In experiments on unstrained SiC (α, P63mc), the electron mass is 0.6 m_e (averaged effective mass). 24R-silicon carbide ((0001) in-plane biaxial strain of +1%) was studied in vdW-DF, where its electron effective mass m* equals 0.46 m0.
AgGaSeS [I212121] (-3% biaxial strain in the (001) plane, other dimensions held) was studied in r2SCAN, where its electron effective mass m* equals 0.15 m0.
ScGaSb₂ [P3m1, no. 156] was studied in PBE, where its electron effective mass m* equals 0.61 m0.
Within PBE, wolframite-type scandium tantalate (remark: doubtful) is found to have an electron effective mass m* of 1.69 m0.
Ga₂Al₂SiO₈ [Cm, no. 8] was studied in mBJ, where its electron effective mass m* equals 0.44 m0.
Within optB88-vdW, Ba2SnTiO6 [P4/mmm] (+1.5% shear strain between [100] and [001]) is found to have an electron effective mass m* of 0.37 m0.
ordered In₀.₂Ga₀.₈As [I4̄m2, no. 119] was studied in r2SCAN, where its electron effective mass m* equals 0.04 m0.
double perovskite LiLa₂RuO₆ ((010) plane strained biaxially by -2.25%, remaining dimensions unchanged) was studied in TPSS, where its electron effective mass m* equals 1.39 m0.